First-principles data

| formula | symmetry | theory | E_hull [meV/atom] | atomisation energy per atom [eV atom⁻¹] | volumetric mass density [g cm⁻³] |
|---|---|---|---|---|---|
| tetragonal Ba3Ti2S7 | #139 | DFT-r2SCAN | 38 | 5.03 | 4.17 |